First-principles data

1. Zr2Cu2GeSiP2 [No. 115], neutral P-on-Ge antisite defect, supercell size: 32 atoms: HSE06 density of states within about 0.4 eV of the Fermi level 0.167 states/eV per atom
2. WCr2 intermetallic [No. 227]: r2SCAN density of states within about 0.4 eV of the Fermi level 1.202 states/eV per atom
3. TaPd2 intermetallic [No. 71]: r2SCAN-L density of states within about 0.4 eV of the Fermi level 0.587 states/eV per atom
4. hafnium carbide Hf7C3 [No. 166], Y-on-Hf substitution (site 4 of 4), substituted fraction x = 1/28: r2SCAN+SOC density of states within about 0.4 eV of the Fermi level 0.550 states/eV per atom